Ba2BiPtO6 (Fm-3m) by r2SCAN => shortest Pt–O distance 2.02 Å, shortest Bi–O distance 2.20 Å, shortest Ba–O distance 2.98 Å
K3TeO4F (P-43m) by HSE06 => theoretical smallest valence-to-conduction band separation at the same k-point 5.08 eV, theoretical band gap with SOC 5.07 eV, theoretical lowest direct energy gap with spin–orbit effects 5.07 eV
Sc4NiAu2Zn (R-3m) by r2SCAN => 3d orbital population per Zn atom (occupied states) 9.9, Zn 3d-band center vs. EF (occupied states) -7.38 eV
C12H10Co2O11S2 (C2/c) by r2SCAN+rVV10 => magnetic moment per atom 0.2 Bohr magnetons per atom